gas-phase reaction Ru(CH3)Cp(CO)2 → Ru(CH3)Cp(CO) + CO
functional: CCSD(T)//PBE0-D3(BJ)
remark: the same calculation in ωB97M-V missed its lab check
molar reaction enthalpy at 298 K: 206.0 kJ mol⁻¹

the gas-phase reaction TeH(NEtMe) → TeH(NHMe) + C2H4
functional: CCSD(T)//PBE0-D3(BJ)
remark: not checked against measurements
enthalpy change of the reaction at 298 K: 80.1 kJ mol⁻¹

the gas-phase ligand exchange WOF4 + AlCl3 → WOClF3 + AlCl2F
functional: CCSD(T)//ωB97X-D3(BJ)
remark: not checked against measurements
ΔH of reaction at 298 K: -2.6 kJ mol⁻¹

SiHCl3 + CH3OH → SiHCl2OCH3 + HCl (gas-phase protonolysis)
functional: ωB97M-V//ωB97X-D3(BJ)
ΔH of reaction at 298 K: -27.5 kJ mol⁻¹
reaction free energy ΔG at 100 °C and 1 bar: -22.9 kJ mol⁻¹
reaction free energy ΔG at 200 °C and 1 bar: -21.4 kJ mol⁻¹
reaction free energy ΔG at 300 °C and 1 bar: -19.8 kJ mol⁻¹
reaction free energy ΔG at 400 °C and 1 bar: -18.3 kJ mol⁻¹

gas-phase reaction Ir(EtCp)(chd) → Ir(cyclo[C(CH2)CHCHCHCH])(chd) + CH3, chd: 1,3-cyclohexadiene
functional: ωB97M(2)//PBE0-D3(BJ)
remark: not checked against measurements
molar reaction enthalpy at 298 K: 346.5 kJ mol⁻¹

gas-phase silylation reaction MoO2Cl2 + Si2H6 → MoO2(SiH3)Cl + SiH3Cl
functional: PW6B95-D3(BJ)//ωB97X-D3(BJ)
remark: not checked against measurements; a species has a lower, rearranged form
ΔH of reaction at 298 K: 22.8 kJ mol⁻¹

gas-phase oxidative addition Ir(EtCp) + CH3OH → IrH(CH3O)(EtCp)
functional: PW6B95-D3(BJ)//ωB97X-D3(BJ)
remark: the same calculation in ωB97M-V missed its lab check on transition metals' reaction enthalpies; strong spin-orbit coupling is left out
ΔH of reaction at 298 K: -271.5 kJ mol⁻¹

gas-phase abstraction Pt(CH3)2(cod) + Cl → Pt(cyclo[CH2CH2CHCHCH2CHCHCH])(CH3)2 + HCl, cod: 1,5-cyclooctadiene
functional: ωB97M-V//ωB97X-D3(BJ)
remark: this method missed its lab check on transition metals' reaction enthalpies
ΔH of reaction at 298 K: -57.4 kJ mol⁻¹
reaction free energy ΔG at 100 °C and 1 bar: -71.5 kJ mol⁻¹
reaction free energy ΔG at 200 °C and 1 bar: -75.4 kJ mol⁻¹
reaction free energy ΔG at 300 °C and 1 bar: -79.3 kJ mol⁻¹
reaction free energy ΔG at 400 °C and 1 bar: -83.3 kJ mol⁻¹

the gas-phase oxidative addition Ru(CH2CHCHCH2)(CO)2 + HI → RuH(CH2CHCHCH2)I(CO)2
functional: ωB97M-V//ωB97X-D3(BJ)
remark: this method missed its lab check on transition metals' reaction enthalpies; a species has a lower, rearranged form; the path may end in a higher isomer of the product
ΔH of reaction at 298 K: -149.6 kJ mol⁻¹
reaction free energy ΔG at 100 °C and 1 bar: -90.2 kJ mol⁻¹
reaction free energy ΔG at 200 °C and 1 bar: -73.9 kJ mol⁻¹
reaction free energy ΔG at 300 °C and 1 bar: -57.7 kJ mol⁻¹
reaction free energy ΔG at 400 °C and 1 bar: -41.5 kJ mol⁻¹

gas-phase silylation reaction TaF5 + SiH4 → Ta(SiH3)F4 + HF
functional: PBE0-D3(BJ)//ωB97X-D3(BJ)
remark: not checked against measurements
ΔH of reaction at 298 K: 161.3 kJ mol⁻¹

gas-phase reaction cyclo[C(CH2CH3)(SiH3)CHCHCHCH] → EtCp + SiH3
functional: r²SCAN+rVV10//PBE0-D3(BJ)
remark: not checked against measurements
molar reaction enthalpy at 298 K: 252.1 kJ mol⁻¹

gas-phase reaction WOBr → WO + Br
functional: r²SCAN+rVV10//PBE0-D3(BJ)
remark: not checked against measurements; spin-orbit coupling is treated only roughly; a ground state's spin is unsure
molar reaction enthalpy at 298 K: 422.7 kJ mol⁻¹

gas-phase reaction Al(CH3CH2CH2CH2)(CH3)2 → AlH(CH3)2 + CH3CH2CHCH2
functional: ωB97M-V//PBE0-D3(BJ)
remark: this method missed its lab check
molar reaction enthalpy at 298 K: 118.3 kJ mol⁻¹

the gas-phase reaction SiCl3OCH(CH3)2 → SiCl3OCHCH3 + CH3
functional: CCSD(T)//PBE0-D3(BJ)
remark: not checked against measurements
molar reaction enthalpy at 298 K: 373.3 kJ mol⁻¹

gas-phase reaction RhCl3 → RhCl2 + Cl
functional: ωB97M(2)//PBE0-D3(BJ)
remark: not checked against measurements; a ground state's spin is unsure
molar reaction enthalpy at 298 K: 212.4 kJ mol⁻¹

gas-phase reaction MoOCl4 + HF → MoOFCl3 + HCl
functional: r²SCAN-D4//PBE0-D3(BJ)
remark: not checked against measurements
enthalpy change of the reaction at 298 K: -17.2 kJ mol⁻¹